BaIrO2 (Cmcm), (001) surface, ending in half a plane of Ir over BaO2; r2SCAN; mean of the two principal surface stresses (tension positive) -0.8 N/m
RhSn2 (I4/mcm), (101)-oriented surface, top layer Sn, then Rh; r2SCAN; mean of the two principal surface stresses (tension positive) 1.7 N/m
ZrGeSb (P4/nmm), (100)-oriented surface, top layer a half-occupied layer of ZrGeSb, then ZrGeSb; r2SCAN; mean of the two principal surface stresses (tension positive) 1.2 N/m
Rh2IrGa3 (P4/mmm), (001)-oriented surface, top layer a half-occupied layer of Ga, then Rh, Ga and Ir; r2SCAN; mean of the two principal surface stresses (tension positive) 2.4 N/m
MnIr4 (I4/m), (110)-oriented surface, top layer a half-occupied layer of Mn, then Ir; r2SCAN; mean of the two principal surface stresses (tension positive) 2.3 N/m
La2RhN3 (Immm), (101) surface, ending in La over N; r2SCAN; mean of the two principal surface stresses (tension positive) 1.2 N/m
LaRh2ZnSi (P4/nmm), (100)-oriented surface, top layer LaRh2ZnSi, then LaRh2ZnSi; r2SCAN; mean of the two principal surface stresses (tension positive) 1.4 N/m
D03 Fe3Si, (111)-oriented surface, top layer a half-occupied layer of Fe, then Fe and Si; r2SCAN; mean of the two principal surface stresses (tension positive) 0.8 N/m